{"compound": "CoPtNi3Al5", "space_group": "#99", "method": "DFT (PBEsol)", "density of states within about 0.4 eV of the Fermi level [states/eV per atom]": 0.466}
{"compound": "Hf4SSe5Te2", "space_group": "#156", "method": "r2SCAN+D3(BJ)", "density of states within about 0.4 eV of the Fermi level [states/eV per atom]": 0.170}
{"compound": "TiMoN2", "space_group": "P-3m1", "system": "P substituting for N, 1 in 18", "method": "DFT (PBEsol)", "density of states within about 0.4 eV of the Fermi level [states/eV per atom]": 0.388}
{"compound": "SrCu2O3", "space_group": "#65", "system": "C incorporated on the O sublattice (C_O) (6-fold site), with 8.33% carbon", "method": "DFT (PBEsol)", "density of states within about 0.4 eV of the Fermi level [states/eV per atom]": 0.428}
{"compound": "Ta3Nb5P8", "space_group": "#8", "system": "neutral Nb vacancy (V_Nb) (site 2 of 5), calculated in a cell of 32 atoms", "method": "DFT (r2SCAN)", "density of states within about 0.4 eV of the Fermi level [states/eV per atom]": 0.361}
{"compound": "NiAu3", "space_group": "#139", "system": "Pd incorporated on the Au sublattice (Pd_Au) (site 3 of 3), with 8.33% palladium", "method": "DFT (LDA)", "remark": "doubtful", "density of states within about 0.4 eV of the Fermi level [states/eV per atom]": 1.070, "net spin moment of the cell [μB]": 0.059}
{"compound": "Ca3Pd4Al4", "space_group": "#121", "system": "neutral Al-on-Pd antisite defect (Al_Pd), calculated in a cell of 33 atoms", "method": "optB88-vdW", "density of states within about 0.4 eV of the Fermi level [states/eV per atom]": 0.438}
{"compound": "MnB2", "space_group": "#191", "method": "hybrid DFT (HSE06)", "remark": "not the ground state", "density of states within about 0.4 eV of the Fermi level [states/eV per atom]": 0.243, "spin polarisation near the Fermi level [%]": 48.58, "largest spin moment on one atom [μB]": 3.002, "expt.": "ordered moment = 2.6 μB (for Mn, 77 K)"}
{"compound": "Ca2Pd6Ga", "space_group": "#12", "system": "Cu incorporated on the Pd sublattice (Cu_Pd) (11-fold site), on 1 of 24 sublattice sites", "method": "HSEsol", "density of states within about 0.4 eV of the Fermi level [states/eV per atom]": 0.260}
{"compound": "Sc4GeSe3", "space_group": "#139", "system": "neutral Se vacancy (V_Se) (site 2 of 2), calculated in a cell of 32 atoms", "method": "hybrid DFT (HSE06)", "density of states within about 0.4 eV of the Fermi level [states/eV per atom]": 0.344}
{"compound": "CaGa4", "space_group": "#69", "method": "DFT (PBEsol)", "density of states within about 0.4 eV of the Fermi level [states/eV per atom]": 0.238}
{"compound": "Ti3Mo2Al", "space_group": "#123", "system": "neutral Al-on-Mo antisite defect (Al_Mo), calculated in a cell of 24 atoms", "method": "r2SCAN+rVV10", "density of states within about 0.4 eV of the Fermi level [states/eV per atom]": 0.867}
{"compound": "PtPd12In3", "space_group": "#123", "system": "Ag incorporated on the In sublattice (Ag_In) (site 1 of 2), on 1 of 6 sublattice sites", "method": "r2SCAN+SOC", "density of states within about 0.4 eV of the Fermi level [states/eV per atom]": 0.916}
{"compound": "pyrite-type PdSe2", "method": "AM05+SOC", "density of states within about 0.4 eV of the Fermi level [states/eV per atom]": 0.573}
{"compound": "Ta8RuAlC6", "space_group": "#187", "system": "Sc incorporated on the Ta sublattice (Sc_Ta) (site 2 of 4), with 12.5% scandium", "method": "DFT (PBEsol)", "density of states within about 0.4 eV of the Fermi level [states/eV per atom]": 0.376}
{"compound": "Ba2AuIn4Ge3", "space_group": "#115", "system": "Hg incorporated on the In sublattice (Hg_In) (site 3 of 3), with 12.5% mercury", "method": "r2SCAN+SOC", "density of states within about 0.4 eV of the Fermi level [states/eV per atom]": 0.367}
{"compound": "TaMo2RuGe8", "space_group": "#6", "method": "HISS", "density of states within about 0.4 eV of the Fermi level [states/eV per atom]": 0.170}
{"compound": "V2MnSi6", "space_group": "#21", "method": "DFT (PBEsol)", "density of states within about 0.4 eV of the Fermi level [states/eV per atom]": 0.430, "spin polarisation near the Fermi level [%]": -12.75, "largest spin moment on one atom [μB]": 0.460}
{"compound": "La4GeBiTe2", "space_group": "#10", "system": "Hf incorporated on the La sublattice (Hf_La) (next to 1 Bi, 2 Ge and 3 Te), on 1 of 16 sublattice sites", "method": "hybrid DFT (HSE06)", "density of states within about 0.4 eV of the Fermi level [states/eV per atom]": 0.308}
{"compound": "Ta3Sn", "space_group": "Pm-3n", "system": "Co substituting for Sn, 12.5% Co", "method": "DFT (r2SCAN)", "density of states within about 0.4 eV of the Fermi level [states/eV per atom]": 0.965}
{"compound": "hcp Fe", "space_group": "P63/mmc", "system": "Cr substituting for Fe, 1 in 36", "method": "DFT (r2SCAN)", "remark": "doubtful", "density of states within about 0.4 eV of the Fermi level [states/eV per atom]": 1.026, "spin polarisation near the Fermi level [%]": -67.45, "largest spin moment on one atom [μB]": 2.836}
{"compound": "Ta3Mo", "space_group": "Fm-3m", "system": "neutral Ta-on-Mo antisite, 32-atom cell", "method": "DFT (r2SCAN)", "density of states within about 0.4 eV of the Fermi level [states/eV per atom]": 1.086}
{"compound": "L12 Pt3Pb", "method": "DFT (LDA)", "density of states within about 0.4 eV of the Fermi level [states/eV per atom]": 0.353}
{"compound": "NbMo3N4", "space_group": "#156", "system": "W incorporated on the Nb sublattice (W_Nb) (site 1 of 2), with 16.7% tungsten", "method": "OFR2", "density of states within about 0.4 eV of the Fermi level [states/eV per atom]": 0.372}
{"compound": "Pt9LiAg2", "space_group": "#164", "method": "vdW-DF3-opt1", "density of states within about 0.4 eV of the Fermi level [states/eV per atom]": 0.794, "energy of mixing from Pt3Ag and Pt3Li in the Pm-3m structure [meV/atom]": 13.03}
{"compound": "B2 VRu", "system": "Cu incorporated on the vanadium sublattice (Cu_V), with 25% copper", "method": "WC", "density of states within about 0.4 eV of the Fermi level [states/eV per atom]": 0.988}
{"compound": "Hf2GeAs3", "space_group": "#115", "system": "neutral Ge-on-As antisite defect (Ge_As) (8-fold site), calculated in a cell of 24 atoms", "method": "optB86b-vdW", "density of states within about 0.4 eV of the Fermi level [states/eV per atom]": 0.309}
{"compound": "SnSi4C3Ge2", "space_group": "#156", "system": "neutral C-on-Ge antisite defect (C_Ge) (site 1 of 2), calculated in a cell of 30 atoms", "method": "SCAN", "density of states within about 0.4 eV of the Fermi level [states/eV per atom]": 0.103}
{"compound": "WAl5", "space_group": "#182", "system": "Ta incorporated on the W sublattice (Ta_W), on 1 of 6 sublattice sites", "method": "SCAN+rVV10", "density of states within about 0.4 eV of the Fermi level [states/eV per atom]": 0.182}
{"compound": "TaCr2", "space_group": "#227", "system": "Cd incorporated on the Ta sublattice (Cd_Ta), on 1 of 8 sublattice sites", "method": "hybrid DFT (HSE06)", "density of states within about 0.4 eV of the Fermi level [states/eV per atom]": 0.491}
{"compound": "Pt7Ag6", "space_group": "#166", "system": "neutral Ag-on-Pt antisite defect (Ag_Pt) (6-fold site), calculated in a cell of 52 atoms", "method": "v2-sregTM", "density of states within about 0.4 eV of the Fermi level [states/eV per atom]": 0.517}
{"compound": "HfIrRhSn", "space_group": "#119", "system": "neutral Ir vacancy (V_Ir), calculated in a cell of 32 atoms", "method": "r2SCAN+SOC", "remark": "doubtful: the average over energy may be far from the value at the Fermi level itself, and can even change the other way", "density of states within about 0.4 eV of the Fermi level [states/eV per atom]": 0.290}